{"compound": "H/Si(001)-(2×1), H-covered everywhere but the reaction site", "system": "reaction SiH3CH3(g) → SiH2CH3* + H* (dissociative adsorption) at neighbouring atoms of two dimers in one row (bare Si and bare Si), 2.36 nm² surface cell", "method": "transition-state theory on RPBE//r2SCAN+rVV10", "remark": "r2SCAN+rVV10 missed its lab check on barriers", "base-10 logarithm of the per-site rate (s⁻¹, per free site) of barrier crossing from the gas at 1 Torr and 400 °C": 0.8, "base-10 logarithm of the per-site rate (s⁻¹, per free site) of barrier crossing from the gas at 1 Torr and 600 °C": 1.2, "base-10 logarithm of the per-site rate (s⁻¹, per free site) of barrier crossing from the gas at 1 Torr and 800 °C": 1.4, "base-10 logarithm of the per-site rate (s⁻¹, per free site) of barrier crossing from the gas at 1 Torr and 1000 °C": 1.6}
{"compound": "hydroxylated (101) surface of α-cristobalite SiO2, 4.9 OH nm⁻², all single silanols", "system": "reaction O-SiPh(OMe)2* + H2O → O-SiPh(OH)(OMe)* + MeOH (co-reactant's ligand exchange; following O-H* + SiPh(OMe)3 → O-SiPh(OMe)2* + MeOH; the grafted Si is bonded to one O of the surface), 1.63 nm² surface cell", "method": "transition-state theory on r2SCAN+rVV10", "remark": "this method missed its lab check on barriers; a higher saddle may lie on the way", "base-10 logarithm of the per-site rate (s⁻¹, per free site) of barrier crossing from the gas at 1 Torr and 100 °C": -4.6, "base-10 logarithm of the per-site rate (s⁻¹, per free site) of barrier crossing from the gas at 1 Torr and 200 °C": -3.5, "base-10 logarithm of the per-site rate (s⁻¹, per free site) of barrier crossing from the gas at 1 Torr and 300 °C": -2.9, "base-10 logarithm of the per-site rate (s⁻¹, per free site) of barrier crossing from the gas at 1 Torr and 400 °C": -2.4, "common logarithm of the rate constant in s⁻¹ for the adsorbed reactant to cross the barrier at 100 °C": -3.8, "common logarithm of the rate constant in s⁻¹ for the adsorbed reactant to cross the barrier at 200 °C": -0.7}